Calculations on Ba2O6PbTi [Amm2] (-3% uniaxial strain parallel to [100]) with MACE-MPA-0+D3(BJ) (machine-learned potential) yield a strain energy per atom of 7.037 meV atom⁻¹ and a tension-positive uniaxial stress of -4.988 GPa.

Calculations on C3NbTaW [P3m1] (-1.5% uniaxial strain parallel to [0001]) with r²SCAN yield a strain energy per atom of 3.191 meV atom⁻¹ and a tension-positive uniaxial stress of -6.494 GPa.

Calculations on wurtzite InN [P63mc] (-1.5% biaxial strain in the (0001) plane) with GGA-PBEsol yield a strain energy per atom of 5.931 meV atom⁻¹ and a mean in-plane normal stress in the tension-positive convention of -3.943 GPa.

Calculations on NiAs-type barium oxide ((0001) plane strained biaxially by -0.5%) with r²SCAN yield a strain energy per atom of 0.530 meV atom⁻¹ and a mean in-plane normal stress in the tension-positive convention of -0.834 GPa.

Calculations on stannite CZTS (+1.6% axial strain along [001] at fixed cross-section) with GGA-PBEsol yield a strain energy per atom of 1.406 meV atom⁻¹ and a tension-positive uniaxial stress of 1.643 GPa.

With rigid-ion Morse (force field), we obtain for MgO2Zn [P-4m2] ((001) plane strained biaxially by +2.4%) a strain energy per atom of 2.395 meV atom⁻¹ and a mean in-plane normal stress in the tension-positive convention of 1.232 GPa.

With PET-MAD-S 1.6 (machine-learned potential), we obtain for Al4Ge3SiY4 [Amm2] ((001) plane strained biaxially by +3%) a strain energy per atom of 18.36 meV atom⁻¹ and a mean in-plane normal stress in the tension-positive convention of 4.592 GPa.

Calculations on GaN6Sc5 [C2/m] (shear strain of +1.5% between the [001] and [010] directions) with GGA-PBE yield a strain energy per atom of 0.858 meV atom⁻¹ and a shear stress σs of 1.615 GPa.

Calculations on a nanosheet of GaInSe2 (+0.8% uniaxial strain along the shortest lattice vector) with GGA-PBE yield a strain energy per atom of 0.284 meV atom⁻¹ and a uniaxial stress as force per unit width (positive for tension) of 0.422 N/m.

Calculations on Mg2O6SiSn [R3] (+3.6% axial strain along [0001] at fixed cross-section) with PBE+D3(BJ) yield a strain energy per atom of 10.46 meV atom⁻¹ and a tension-positive uniaxial stress of 8.872 GPa.

Calculations on KLaTe2 [R-3m] (+3% axial strain along [1-100] at fixed cross-section) with revPBE yield a strain energy per atom of 5.082 meV atom⁻¹ and a tension-positive uniaxial stress of 1.294 GPa.

Calculations on ZrHfO4 [P-4m2] (+3.6% uniaxial strain along [110], other dimensions held) with GGA-PBE yield a strain energy per atom of 18.91 meV atom⁻¹ and a tension-positive uniaxial stress of 14.89 GPa.

With PET-OMAD-S+D3(BJ) (machine-learned potential), we obtain for Cs2SnGeBr3Cl3 [Pmmm] (+1.5% biaxial strain in the (001) plane) a strain energy per atom of 2.897 meV atom⁻¹ and a mean in-plane normal stress in the tension-positive convention of 0.930 GPa.

With PET-MAD-S 1.6 (machine-learned potential), we obtain for Si5Sn [C2/m] ((100) plane strained biaxially by +1.5%) a strain energy per atom of 4.779 meV atom⁻¹ and a mean in-plane normal stress in the tension-positive convention of 2.296 GPa.

With GGA-PBEsol, we obtain for a nanosheet of PtSSe (biaxial strain ε∥ = +1%) a strain energy per atom of 2.469 meV atom⁻¹ and a mean in-plane stress (σxx + σyy)/2 (negative in compression) of 1.023 N/m.

With GGA-PBEsol, we obtain for C2GaV [P3m1] (+3% uniaxial strain parallel to [0001]) a strain energy per atom of 2.271 meV atom⁻¹ and a tension-positive uniaxial stress of 1.758 GPa.

Calculations on BeGeS3 [R3m] (-2.4% biaxial strain in the (0001) plane, other dimensions held) with DFT-LDA yield a strain energy per atom of 17.29 meV atom⁻¹ and a mean in-plane normal stress in the tension-positive convention of -6.621 GPa.

Calculations on ZrO2 [P42/nmc] (+2.4% biaxial strain in the (001) plane) with GGA-PBEsol yield a strain energy per atom of 21.44 meV atom⁻¹ and a mean in-plane normal stress in the tension-positive convention of 12.59 GPa.

Calculations on Ge3N8Si3 [C2] ((010) plane strained biaxially by -2.4%) with PET-OMat-S (machine-learned potential) yield a strain energy per atom of 11.88 meV atom⁻¹ and a mean in-plane normal stress in the tension-positive convention of -7.267 GPa.

Calculations on γ-CuTi [P4/nmm] ((001) plane strained biaxially by +0.75%) with EAM (force field) yield a strain energy per atom of 0.389 meV atom⁻¹ and a mean in-plane normal stress in the tension-positive convention of 0.558 GPa.

Calculations on B32 lithium aluminide ((111) plane strained biaxially by +1%) with MACE-MPA-0 (machine-learned potential) yield a strain energy per atom of 1.285 meV atom⁻¹ and a mean in-plane normal stress in the tension-positive convention of 1.266 GPa.

Calculations on TlAlF4 [P4/mmm] (+3% uniaxial strain along [001], other dimensions held) with DFT-LDA yield a strain energy per atom of 3.357 meV atom⁻¹ and a tension-positive uniaxial stress of 2.711 GPa.

Calculations on Bi4BrCl3O4 [Amm2] ((001) plane strained biaxially by +1.5%) with PBE+D3(BJ) yield a strain energy per atom of 3.657 meV atom⁻¹ and a mean in-plane normal stress in the tension-positive convention of 2.050 GPa.

With MACE-MPA-0 (machine-learned potential), we obtain for N2NbTa [P-6] (biaxially strained by -1.5% in the (0001) plane, cell otherwise fixed) a strain energy per atom of 13.67 meV atom⁻¹ and a mean in-plane normal stress in the tension-positive convention of -13.62 GPa.

Calculations on GaAlAsSb [P3m1] (+1.6% biaxial strain in the (0001) plane, other dimensions held) with DFT-LDA yield a strain energy per atom of 6.249 meV atom⁻¹ and a mean in-plane normal stress in the tension-positive convention of 2.412 GPa.

With GGA-PBEsol, we obtain for Hf2N2O [C2/c] ((001) plane strained biaxially by -2%) a strain energy per atom of 15.41 meV atom⁻¹ and a mean in-plane normal stress in the tension-positive convention of -10.08 GPa.

Calculations on GaInN2 [P-4m2] (+1% uniaxial strain parallel to [100]) with PBE+D3(BJ) yield a strain energy per atom of 0.791 meV atom⁻¹ and a tension-positive uniaxial stress of 1.906 GPa.

With AM05, we obtain for wurtzite indium antimonide ((0001) plane strained biaxially by +2%) a strain energy per atom of 7.919 meV atom⁻¹ and a mean in-plane normal stress in the tension-positive convention of 1.654 GPa.

With MACE-MPA-0 (machine-learned potential), we obtain for Fe2O6SrZr [Imm2] ((001) plane strained biaxially by +1%) a strain energy per atom of 1.644 meV atom⁻¹ and a mean in-plane normal stress in the tension-positive convention of 2.168 GPa.

Calculations on Al2GaInP4 [R3m] (biaxially strained by -3% in the (0001) plane, cell otherwise fixed) with GGA-PBEsol yield a strain energy per atom of 25.30 meV atom⁻¹ and a mean in-plane normal stress in the tension-positive convention of -6.672 GPa.

Calculations on Ag2InSn [P3m1] ((0001) plane strained biaxially by +0.8%) with PET-MAD-S 1.6 (machine-learned potential) yield a strain energy per atom of 0.710 meV atom⁻¹ and a mean in-plane normal stress in the tension-positive convention of 0.622 GPa.

With MACE-MPA-0 (machine-learned potential), we obtain for a nanosheet of Br2ClNi2P (uniaxial strain of -1.5% in the sheet plane, transverse to the shortest primitive vector) a strain energy per atom of 0.547 meV atom⁻¹ and a uniaxial stress as force per unit width (positive for tension) of -0.429 N/m.